First-principles data

When Nb3Al2N (P4_132) is calculated with r²SCAN, the average linear TEC at T = 100 K is 3.0 ×10⁻⁶ K⁻¹, the average linear TEC at T = 200 K is 5.6 ×10⁻⁶ K⁻¹, the average linear TEC at T = 300 K is 6.7 ×10⁻⁶ K⁻¹, the average linear TEC at T = 400 K is 7.2 ×10⁻⁶ K⁻¹, the average linear TEC at T = 500 K is 7.5 ×10⁻⁶ K⁻¹ and the average linear TEC at T = 700 K is 7.7 ×10⁻⁶ K⁻¹. We ran r²SCAN + SOC on hole carriers in Ba5Bi2O2 (P4/mmm) (remark: The undoped crystal's own electrons and holes change the coefficient by 10 μV/K or more up to 10¹⁸ per cm³ at 300 K, up to 10¹⁹ at 600 K and up to 10¹⁹ at 900 K, and the second set's often at heavier doping and lower temperature too. Those values hang on the gap, and on giving electrons and holes the same relaxation time. r2SCAN usually makes a gap too narrow. HSE06 gives these bands a gap of 0.16 eV) and found that its S (300 K, doping 1e+18 cm⁻³) is 82 μV K⁻¹, its S (300 K, doping 1e+19 cm⁻³) is 105 μV K⁻¹ and its S (300 K, doping 1e+20 cm⁻³) is 51 μV K⁻¹. When SiAs4Te7 (P-3m1) is calculated with r²SCAN+rVV10 (remark: has imaginary modes; may be too low, without LO-TO splitting), the maximum phonon wavenumber is 255 1/cm. We ran r²SCAN+rVV10 on Ca3SbP (Pmmn) and found that its mean on-site interatomic force constant (IFC) for Ca is 72 N/m, its mean on-site interatomic force constant (IFC) for Sb is 79 N/m and its mean on-site interatomic force constant (IFC) for P is 96 N/m.